Computed values

reaction of aqueous CuI(H2O)3 with I⁻ to form CuI2(H2O)⁻ and 2 H2O | ωB97M-V/SMD//B3LYP-D4 with no outer waters (remark: this method missed its lab check; the method's mean absolute error on like measurements is 9.3 log units) | log10 of the association constant at 25 °C 8.2 | standard Gibbs free energy of reaction at 25 °C -46.7 kJ mol⁻¹
[Ir(H2O)6]³⁺ + C2H2N3⁻ ⇌ [Ir(C2H3N3)(OH)(H2O)4]²⁺ + H2O in water, ligand, in any protonation state: 1,2,4-triazole | ωB97M-V/C-PCM//B3LYP-D4 with no outer waters (remark: the same calculation in ωB97M-V/SMD missed its lab check) | log10 of the association constant at 25 °C 38.3
the aqueous equilibrium [Ti(H2O)6]³⁺ + C3H2O4²⁻ ⇌ [Ti(C3H2O4)(H2O)4]⁺ + 2 H2O, ligand, in any protonation state: malonate | ωB97M-V/SMD//B3LYP-D4 with no outer waters (remark: this method missed its lab check; the method's mean absolute error on like measurements is 9.3 log units) | log10 of the association constant at 25 °C 24.7 | standard Gibbs free energy of reaction at 25 °C -141.0 kJ mol⁻¹
binding of C3H2O4²⁻ to [Hg(C3H3O4)(OH)(H2O)2] in water to give [Hg(C3H2O4)2(H2O)]²⁻ and 2 H2O, ligand, in any protonation state: malonate | ωB97M-V/C-PCM//B3LYP-D4 with no outer waters (remark: the same calculation in ωB97M-V/SMD missed its lab check) | log10 of the association constant at 25 °C 11.6
[Pb(H2O)6]²⁺ + C10H12N2O8⁴⁻ ⇌ [Pb(C10H12N2O8)]²⁻ + 6 H2O (aq), ligand, in any protonation state: ethylenediaminetetraacetate | LC-ωPBE-D3(BJ)/SMD//B3LYP-D4 with no outer waters (remark: the same calculation in ωB97M-V/SMD missed its lab check; the method's mean absolute error on like measurements is 10.4 log units) | log10 of the association constant at 25 °C 43.3
conversion of [Sr(H2O)9]²⁺ to dissolved [Sr(C4H4O6)(H2O)6] in water with uptake of one C4H4O6²⁻ and loss of 3 H2O, ligand, in any protonation state: L-tartrate | ωB97M-V/SMD//B3LYP-D4 with 12 explicit outer waters (remark: this method missed its lab check; the method's mean absolute error on like measurements is 2.5 log units) | log10 of the association constant at 25 °C 0.5 | standard Gibbs free energy of reaction at 25 °C -2.7 kJ mol⁻¹
the aqueous equilibrium [Zn(H2O)6]²⁺ + C6H6NO6³⁻ ⇌ [Zn(C6H6NO6)(H2O)2]⁻ + 4 H2O, ligand, in any protonation state: nitrilotriacetate | r2SCAN-D4/SMD//B3LYP-D4 with no outer waters (remark: the same calculation in ωB97M-V/SMD missed its lab check; the method's mean absolute error on like measurements is 10.1 log units) | log10 of the association constant at 25 °C 28.8
reaction [CoI(H2O)5]⁺ + I⁻ ⇌ [CoI2(H2O)4] + H2O in aqueous solution | r2SCAN-D4/SMD//B3LYP-D4 with 12 explicit outer waters (remark: the same calculation in ωB97M-V/SMD missed its lab check; the method's mean absolute error on like measurements is 2.9 log units) | log10 of the association constant at 25 °C -3.0
the aqueous equilibrium [Ca(H2O)9]²⁺ + Br⁻ ⇌ [CaBr(H2O)6]⁺ + 3 H2O | r2SCAN-D4/SMD//B3LYP-D4 with no outer waters (remark: the same calculation in ωB97M-V/SMD missed its lab check; the method's mean absolute error on like measurements is 10.1 log units) | log10 of the association constant at 25 °C 5.6
aqueous-phase ligand exchange equilibrium [Cr(C3H4N2)(H2O)5]³⁺ + C3H4N2 ⇄ [Cr(C3H4N2)2(H2O)4]³⁺ + H2O, ligand, in any protonation state: imidazole | r2SCAN-D4/SMD//B3LYP-D4 with 12 explicit outer waters (remark: the same calculation in ωB97M-V/SMD missed its lab check; the method's mean absolute error on like measurements is 2.9 log units) | log10 of the association constant at 25 °C 3.7
[Ga(H2O)6]³⁺(aq) + C6H12NO4⁻(aq) ⇌ [Ga(C6H12NO4)(H2O)2]²⁺(aq) + 4 H2O, ligand, in any protonation state: bicinate | r2SCAN-D4/SMD//B3LYP-D4 with no outer waters (remark: the same calculation in ωB97M-V/SMD missed its lab check; the method's mean absolute error on like measurements is 10.1 log units) | log10 of the association constant at 25 °C 23.1
reaction [Sn(C2H8NO)(OH)(H2O)3]²⁺ + C2H7NO ⇌ [Sn(C2H8NO)2(OH)2]²⁺ + 2 H2O in aqueous solution, ligand, in any protonation state: ethanolamine | PBE0-D3(BJ)/SMD//B3LYP-D4 with no outer waters (remark: the same calculation in ωB97M-V/SMD missed its lab check; the method's mean absolute error on like measurements is 10.0 log units) | log10 of the association constant at 25 °C 7.6
displacement of 2 H2O from [Ge(H2O)4]²⁺ by F⁻ to yield [GeF(H2O)2]⁺ in water | ωB97M-V/C-PCM//B3LYP-D4 with no outer waters (remark: the same calculation in ωB97M-V/SMD missed its lab check) | log10 of the association constant at 25 °C 31.5
binding of C2O4²⁻ to [Cd(C2O4)(H2O)4] in water to give [Cd(C2O4)2(H2O)2]²⁻ and 2 H2O, ligand, in any protonation state: oxalate | ωB97M-V/SMD//B3LYP-D4 with 12 explicit outer waters plus a DLPNO-CCSD(T) correction found without them (remark: the same calculation in ωB97M-V/SMD missed its lab check; the method's mean absolute error on like measurements is 2.3 log units) | log10 of the association constant at 25 °C 2.8
the aqueous equilibrium [In(H2O)6]³⁺ + C6H18N4 ⇌ [In(C6H18N4)(H2O)2]³⁺ + 4 H2O, ligand, in any protonation state: triethylenetetramine | PBE0-D3(BJ)/SMD//B3LYP-D4 with no outer waters (remark: the same calculation in ωB97M-V/SMD missed its lab check; the method's mean absolute error on like measurements is 10.0 log units) | log10 of the association constant at 25 °C 36.5
aqueous equilibrium [Ce(H2O)9]⁴⁺ + C2H6O7P2²⁻ ⇌ [Ce(C2H6O7P2)(H2O)7]²⁺ + 2 H2O, ligand, in any protonation state: 1-hydroxyethane-1,1-diphosphonate | ωB97M-V/SMD//B3LYP-D4 with 12 explicit outer waters (remark: this method missed its lab check; the method's mean absolute error on like measurements is 2.5 log units) | log10 of the association constant at 25 °C 12.3 | standard Gibbs free energy of reaction at 25 °C -70.3 kJ mol⁻¹
aqueous complex formation ([Bi(C2H5NO2)(OH)(H2O)3]^2+ + C2H4NO2^- = [Bi(C2H4NO2)2(H2O)3]^+ + H2O), ligand, in any protonation state: glycinate | r2SCAN-D4/SMD//B3LYP-D4 with no outer waters (remark: the same calculation in ωB97M-V/SMD missed its lab check; the method's mean absolute error on like measurements is 10.1 log units) | log10 of the association constant at 25 °C 12.9
reaction of [La(C2H3O2)(H2O)8]²⁺ with C2H3O2⁻ in water to give [La(C2H3O2)2(H2O)5]⁺ and 3 H2O, ligand, in any protonation state: acetate | r2SCAN-D4/SMD//B3LYP-D4 with no outer waters (remark: the same calculation in ωB97M-V/SMD missed its lab check; the method's mean absolute error on like measurements is 10.1 log units) | log10 of the association constant at 25 °C 6.3
displacement of 2 H2O from [Ba(H2O)9]²⁺ by Cl⁻ to yield [BaCl(H2O)7]⁺ in water | ωB97M-V/SMD//B3LYP-D4 with no outer waters (remark: this method missed its lab check; the method's mean absolute error on like measurements is 9.3 log units) | log10 of the association constant at 25 °C 5.2 | standard Gibbs free energy of reaction at 25 °C -29.5 kJ mol⁻¹
complex formation equilibrium NH2OH + [VO(H2O)5]²⁺ ⇌ [VO(NH2OH)(H2O)4]²⁺ + H2O in aqueous medium, ligand, in any protonation state: hydroxylamine | r2SCAN-D4/SMD//B3LYP-D4 with no outer waters (remark: the same calculation in ωB97M-V/SMD missed its lab check; the method's mean absolute error on like measurements is 10.1 log units) | log10 of the association constant at 25 °C 7.2
aqueous equilibrium [Zn(H2PO4)2(H2O)3] + H2PO4⁻ ⇌ [Zn(H2PO4)3(H2O)3]⁻, ligand, in any protonation state: phosphate | PBE0-D3(BJ)/SMD//B3LYP-D4 with 12 explicit outer waters (remark: the same calculation in ωB97M-V/SMD missed its lab check; the method's mean absolute error on like measurements is 3.3 log units) | log10 of the association constant at 25 °C -2.5
[V(H2O)6]³⁺ + H2PO4⁻ ⇌ [V(H2PO4)(H2O)5]²⁺ + H2O in water, ligand, in any protonation state: phosphate | ωB97M-V/SMD//B3LYP-D4 with 12 explicit outer waters (remark: this method missed its lab check; the method's mean absolute error on like measurements is 2.5 log units) | log10 of the association constant at 25 °C -0.3 | standard Gibbs free energy of reaction at 25 °C 1.9 kJ mol⁻¹
aqueous complex formation ([Bi(CH3N5)(OH)(H2O)4]^2+ + CH2N5^- = [Bi(CH3N5)2(OH)2(H2O)2]^+ + H2O), ligand, in any protonation state: 5-aminotetrazolate | PBE0-D3(BJ)/SMD//B3LYP-D4 with 12 explicit outer waters (remark: the same calculation in ωB97M-V/SMD missed its lab check; the method's mean absolute error on like measurements is 3.3 log units) | log10 of the association constant at 25 °C 3.9
the aqueous equilibrium [Mo(H2O)6]³⁺ + C6H4O2²⁻ ⇌ [Mo(C6H4O2)(H2O)4]⁺ + 2 H2O, ligand, in any protonation state: catecholate | PBE0-D3(BJ)/SMD//B3LYP-D4 with 12 explicit outer waters (remark: the same calculation in ωB97M-V/SMD missed its lab check; the method's mean absolute error on like measurements is 3.3 log units) | log10 of the association constant at 25 °C 23.3